CaYIr2Ga in Imm2 by SCAN => density of states N(E) averaged over approximately EF ± 0.2 eV 0.522 states/eV per atom
Ti₆IrBi intermetallic in Pm3̄, (001) plane strained biaxially by +1.5% by HSE06 => density of states N(E) averaged over approximately EF ± 0.2 eV 0.442 states/eV per atom, strain energy 6.535 meV/atom, ⟨σ∥⟩ (tension positive) 4.076 GPa
AgTi intermetallic in P6̄m2 by WC => density of states N(E) averaged over approximately EF ± 0.2 eV 0.776 states/eV per atom
V₄ZnAlN₂ (vanadium zinc aluminum nitride) in P6̄m2 by rVV10 => density of states N(E) averaged over approximately EF ± 0.2 eV 0.687 states/eV per atom